{"formula": "polar Pca2_1 Hf0.5Zr0.5O2(001) slab between the Ti faces of two TiN(111) electrodes shorted together", "case": "8 cation planes thick, ordered alloy, rock-salt TiN strained to fit the film, abrupt single-domain model, polarization counted from cubic fluorite, with Nb in place of the metal of the electrode's first plane at its top interface, polarized away from the top interface, planes counted from the interface that the polarization points away from", "xc": "r2SCAN+rVV10", "remark": "not checked against measurements; the film became distorted at an interface", "plane-resolved DOS at E = E_F in cation plane no. 7 [per eV per cation]": 0.067, "plane-resolved DOS at E = E_F in cation plane no. 8 [per eV per cation]": 0.34}
{"formula": "P4mm PbTiO3(001) ferroelectric capacitor with NbO2-terminated SrNbO3(001) top and bottom electrodes in short circuit", "case": "17 cation planes thick, ending in PbO, cubic perovskite SrNbO3 strained to fit the film, started as one domain, polarity named as it started, planes counted from the interface that the polarization points away from", "xc": "r2SCAN+rVV10", "remark": "not checked against measurements; the film split into two opposed domains, so its polarization and field are only means; the relaxation didn't fully converge", "plane-resolved DOS at E = E_F in cation plane no. 7 [per eV per cation]": 0.012, "plane-resolved DOS at E = E_F in cation plane no. 8 [per eV per cation]": 1.3, "plane-resolved DOS at E = E_F in cation plane no. 9 [per eV per cation]": 0.016, "plane-resolved DOS at E = E_F in cation plane no. 10 [per eV per cation]": 1.7, "plane-resolved DOS at E = E_F in cation plane no. 11 [per eV per cation]": 0.016, "plane-resolved DOS at E = E_F in cation plane no. 12 [per eV per cation]": 1.6}